compound; symmetry; case; theory; remark; result
an N dangling bond (backed by two Si) near the interface of Si3N4 on Si(001); -; 1.6 Å into the amorphous Si3N4 from interface 1, total charge 0, reaction: N-H + H′2 → N-H′ + HH′; r²SCAN; "one path at one site in one model; more than one step, with one saddle converged; not checked against measurements"; energy of the transition state relative to the neutral passivated site alone and H2 in the gas 2.83 eV
gas-phase reaction AlH(CH3)2 → Al(CH3) + CH4; -; -; PBE0-D3(BJ); -; "magnitude of the transition state's imaginary frequency 1319 cm-1; Al-C distance in the transition state (breaking bond) 2.235 Å; Al-H distance in the transition state (breaking bond) 1.582 Å; C-H distance in the transition state (forming bond) 1.707 Å"
(101) face of alpha-cristobalite SiO2 carrying 4.9 hydroxyls per square nanometre as single silanols; -; "C atom (in C7H15N2, which has no bond to the surface; bonded to N and 2 C; one of 2 alike) of reacted N,N'-dimethyl-2,4-pentanediimine (enamine) (turned into C7H15N2 (with H from the slab, with no bond to the surface)), coverage 0.61 per nm²"; PBEsol ΔSCF on r2SCAN+rVV10 geometries; "its lab check passed, but had no case like this; other products may be lower"; core-level C 1s binding energy (from the vacuum level of the adsorbate-free surface, calibrated to one measured line) 292.22 eV
the gas-phase dissociative ionization e⁻ + CoMe(CO)2 → Co(CO)2⁺ + CH3 + 2 e⁻; -; -; ωB97M-V//ωB97X-D3(BJ); not checked against measurements; thermochemical threshold energy at 0 K 8.61 eV
wurtzite GaN; #186; missing gallium atom, net spin 1 μB at charge -2 and 0 μB at charge -3; DD-r2SCAN; such values missed their lab check; emission width at 0 K (hole capture at charge -3) 0.39 eV
wurtzite Al0.67Sc0.33N with Mg on 12.5% of the cation sites and compensating vacancies on 4.17% of the N sites; -; stress-free, one quasi-random Al26Sc16Mg6N46 cell, uniform polarization reversal through the layered hexagonal structure; r2SCAN+rVV10; "not checked against measurements; probably an upper bound"; switching barrier 23.2 meV per formula unit
F interstitial in amorphous In-Ga-Zn-O (In:Ga:Zn = 1:3:6); -; at a site where it rests at charge -1 as a fluoride ion, with F bonded to Ga at 1.95 Å, Zn at 2.02 Å, Fermi level at the conduction band minimum, against ½F2; HSE06; "a learned potential made the glass; not checked against measurements; one site in one model"; formation energy (charge -1) -3.73 eV
InGaZnO4 (amorphous, quench rate = 270 K/ps); -; O atom (neighbours Ga at 1.92 Å (which has 5 O), Zn at 1.94 Å (4 O), Zn at 2.08 Å (5 O), In at 2.36 Å (6 O)), defect-free, quenched sample 7; HSE06 ΔSCF on r2SCAN geometries; "not checked against measurements; a learned potential made the glass"; core-level O 1s binding-energy shift (relative to its element's mean in the defect-free film) -0.29 eV
In on free-standing graphene with an N_4 divacancy (N substituting rim carbons); -; where it lands, in a periodic sheet of 70 atoms; r2SCAN+rVV10; -; work function (on the atom's side) 4.16 eV
gaseous GaMe2(nBu); -; name: butyldimethylgallium; B2GP-PLYP-D3(BJ)//ωB97X-D3(BJ); "not checked against measurements; the ion is at best metastable"; "adiabatic electron affinity -0.12 eV; anion vertical detachment energy 0.65 eV"
bare cubic TaN(100), distorted; -; Br atom (bonded to Ta of the surface) of reacted HBr (split into Br (on Ta) and H (on Ta)), coverage 0.65 per nm²; RPBE ΔSCF on r2SCAN+rVV10 geometries; "its lab check passed, but had no case like this; the thin slab distorts; the surface is metastable, as it has a lower form; the slab is probably too thin, so it may be 0.4 eV off; other products may be lower"; core-level Br 3d5/2 binding energy (from the Fermi level, calibrated to one measured line) 68.86 eV
the gas-phase reaction SiMe(NMe2)3 → SiHMe(NMe2)2 + MeN=CH2; -; -; PBE0-D3(BJ); not checked against measurements; "reaction enthalpy at 298 K 170.2 kJ/mol; reaction entropy at 298 K and 1 bar 184 J/(mol K)"
free-standing Hf0.5Zr0.5O2 slab (parent phase: monoclinic P21/c, orientation: (010), cation layers: 6); -; Hf and Zr in alternate planes, with 2 NH3 taken up on each face per 27 Å² cell; HSE06 on r2SCAN+rVV10 geometries; not checked against measurements; "surface energy (mean of both faces, relative to the crystal and free NH3 at 0 K) 0.78 J/m²; energy relative to the bulk monoclinic (P21/c) phase and free NH3 at 0 K 215.3 meV per cation; energy change from the bare film (per NH3 taken up, negative if favorable) -0.477 eV"
amorphous multicomponent oxide with In, Ga and Zn cations in a mole ratio of 1:1:4; -; "O atom (bonded to 4 Zn; 3.20 Å from the defect) at an O vacancy (charge 0; the missing O was bonded to 1 Ga and 2 Zn; nearest metals Ga at 1.5 Å, Zn at 1.7 Å, Zn at 1.7 Å, Zn at 3.4 Å and Zn at 3.4 Å)"; r²SCAN; "such values missed their lab check; a learned potential made the glass"; "quadrupole coupling C_Q of ¹⁷O 4.00 MHz; field-gradient asymmetry η 0.47"
Sn on Mo's site in free-standing monolayer 2H-MoTe2; -; -; rev-vdW-DF2; such values missed their lab check; "transition level above valence band (-1/-2) 1.26 eV; transition level below conduction band (-1/-2) -0.15 eV; transition level relative to the vacuum level (-1/-2) -3.82 eV"
alpha-SnO; #129; chlorine-on-oxygen substitution; r2SCAN+rVV10; -; Bader charge of the Cl atom (defect charge +1) -0.69 e